DFT results

Compound, System, Functional, Remark, "Base-10 logarithm of the per-site net rate in s⁻¹ at 250 °C, assuming no competing reactions", "Base-10 logarithm of the per-site net rate in s⁻¹ at 400 °C, assuming no competing reactions", "Base-10 logarithm of the per-site net rate in s⁻¹ at 550 °C, assuming no competing reactions"
"methylated a-SiO2 slab modeling SiOCH, bearing 2.8 Si-CH3 groups and 1.4 OH groups per nm²", "reaction O-[C3H9Si]* + MoO2Cl2 → O-MoOCl2(O[C3H9Si])* at a full inhibitor layer of (dimethylamino)trimethylsilane (bound by SiMe3(NMe2) + H* → SiC3H9* + C2H7N; 0.7 per nm²), 1.45 nm² supercell, gas pressure 10 Pa", transition-state theory on HSE06-D3(BJ)//r²SCAN+rVV10, "not checked against measurements; one patch of a glass that a learned potential made; the product can fall back, so it assumes a further step that takes 1 s; the slab may have a lower form; with estimated vibrations", -12.2, -10.4, -11.0